Formula & Space group & Case & Method & Remark & Result \\
\hline
amorphous form of Ga$_{2}$O$_{3}$ & - & O atom (neighbours Ga at 1.86 Å (which has 4 O), Ga at 2.01 Å (4 O), Ga at 2.05 Å (5 O), Ga at 2.29 Å (4 O); 2.35 Å from the defect) at an O vacancy holding one H (charge 0; as H on metal; the missing O was bonded to 3 Ga; nearest metals Ga at 1.7 Å, Ga at 1.9 Å, Ga at 2.1 Å, Ga at 2.8 Å and Ga at 3.1 Å) & HSE06 on r2SCAN geometries & not checked against measurements; a learned potential made the glass; this form is never the stable one in HSE06 & isotropic ¹⁷O hyperfine coupling -218 MHz; principal ¹⁷O hyperfine value (smallest in size) -201 MHz; principal ¹⁷O hyperfine value (middle in size) -203 MHz; principal ¹⁷O hyperfine value (largest in size) -251 MHz \\
4H-SiC & - & Cl at an interstitial site & r2SCAN with HSE06 band edges & a lower state may be missing; a charge may not be stable; such peaks were too low in GaN & emission peak if radiative (hole capture at charge -1) 2.56 eV \\
CoSi$_{2}$ & Fm$\bar{3}$m & freestanding 1.2-nm-diameter nanowire oriented along the [100] direction, 48 atoms/cell, cell formula Co$_{16}$Si$_{32}$ & PBEsol on rescaled r2SCAN geometries & this method missed its lab check on elements' work functions & work function 4.61 eV \\
non-crystalline In–Ga–Zn oxide with [In]:[Ga]:[Zn] = 5:1:6 & - & O vacancy holding one H (charge 0; as H on metal; the missing O was bonded to 3 In and 1 Ga; nearest metals In at 2.2 Å, Ga at 2.5 Å, In at 2.7 Å, In at 2.9 Å and Zn at 3.4 Å) & HSE06 on r2SCAN geometries & not checked against measurements; a learned potential made the glass; it may ionize in a larger cell; this form is never the stable one in HSE06 & standard deviation of the whole ESR pattern from In, Ga and H hyperfine splittings 55.2 mT; standard deviation of the whole ESR pattern from In, Ga and H hyperfine splittings (without the nucleus that adds most) 17.9 mT; participation ratio of the spin (as a share of a cell of about 160 atoms) 0.049 \\